Task: estimate the r2SCAN result for aluminum monoxycarbide (P-4m2) (T = 300 K).
Answer: Λ_median of heat-carrying phonons 38 nm, median group velocity of heat-carrying phonons 5.4 km s⁻¹ and median phonon lifetime (heat-carrying modes) 6.3 ps

Q: What does r2SCAN give for ZnTeO3 (Pbca)?
A: The wavenumber of the most intense infrared band is 643 1/cm, the infrared intensity IIR of the strongest IR-active phonon is 501 km/mol, the total intensity of the IR-active modes is 2979 km/mol and the highest LO frequency of the IR-active modes is 783 1/cm.

Task: estimate the r2SCAN+rVV10 result for TiMoTe3F (P3m1).
Answer: Ti–F nearest-neighbor distance 2.27 Å, Mo–Te nearest-neighbor distance 2.70 Å and Ti–Te nearest-neighbor distance 2.74 Å

Q: What does r2SCAN give for Tm(SeO3)Cl (Pnma) (at 600 K)?
A: The Λ_median of heat-carrying phonons is 8.0 nm, the median group velocity of heat-carrying phonons is 2.2 km s⁻¹ and the median phonon lifetime (heat-carrying modes) is 3.0 ps.

Q: What does r2SCAN+rVV10 give for 2H-gallium(II) sulfide (T = 300 K)?
A: The median group speed of heat-carrying modes in the direction of best heat conduction is 2.2 km s⁻¹ and the κ-weighted median phonon lifetime for transport along the most conductive direction is 44 ps.

Task: estimate the r2SCAN result for Al3Fe4Si (P4/mmm).
Answer: per-axis rms displacement of Fe atoms from equilibrium at 298 K 0.068 Å, per-axis rms displacement of Al atoms from equilibrium at 298 K 0.069 Å and per-axis rms displacement of Si atoms from equilibrium at 298 K 0.062 Å

Task: estimate the r2SCAN+rVV10 and r2SCAN result for LaRhTe (F-43m).
Answer: αe 0.412, binding energy of the electron polaron 6.5 meV, m*_pol (electron) 0.39 m₀, dimensionless Fröhlich hole–phonon coupling constant 0.372, polaronic binding energy of a hole 5.9 meV and h⁺ polaron eff. mass 0.33 m₀

Q: What does r2SCAN+rVV10 give for Bi3S6Sb (P2_1/m) (remark: without LO-TO splitting)?
A: The top zone-centre optical mode is 304 1/cm.

Q: What does r2SCAN give for ordered Mg0.5Zn0.5S (Pna2_1)?
A: The phonon cutoff frequency is 406 1/cm, the highest zone-centre LO frequency is 406 1/cm, the average phonon frequency ⟨ω⟩ is 230 1/cm, the Debye temperature θD from the average phonon frequency is 441 K, the width of the largest phonon bandgap is 22 1/cm and the E_ZPE is 42.7 meV/atom.

Q: What does r2SCAN give for Ba2HfTiO6 (P4mm) (at 300 K)?
A: The phonon thermal conductivity is 6.7 W m⁻¹ K⁻¹, the isotopically pure κph is 6.7 W m⁻¹ K⁻¹, the κ_lat (grain size 100 nm) is 4.7 W m⁻¹ K⁻¹, the thermal diffusivity due to phonons is 2.7 mm²/s, the constant-volume volumetric heat capacity ρc_v is 2.46 MJ/(m³ K) and the anharmonic phonon linewidth as a percentage of phonon frequency (weighted by heat capacity) is 1.9.

Task: estimate the r2SCAN with spin–orbit coupling result for hole-type charge carriers in Cu2S4TiZn (I-42m) (remark: The undoped crystal's own electrons and holes change the coefficient by 10 μV/K or more up to 10¹⁸ per cm³ at 600 K and up to 10¹⁹ at 900 K, and the second set's often at heavier doping and lower temperature too. Those values, of which some even have their sign reversed, hang on the gap, and on giving electrons and holes the same relaxation time. r2SCAN usually makes a gap too narrow. HSE06 gives these bands a gap of 1.64 eV).
Answer: maximum S²σ/τ at 300 K 19 ×10¹⁰ W/(m K² s), maximum S²σ/τ at 600 K 38 ×10¹⁰ W/(m K² s) and maximum S²σ/τ at 900 K 45 ×10¹⁰ W/(m K² s)

Q: What does r2SCAN+rVV10 give for MnSeTeZn (R3m) (T = 300 K)?
A: The third-order anharmonic force in classically sampled thermal configurations as a percent of the harmonic force is 23, the four-phonon share of heat-carrying phonon scattering in per cent is 20 and the percent of lattice heat conduction due to interband phonon tunneling is 1.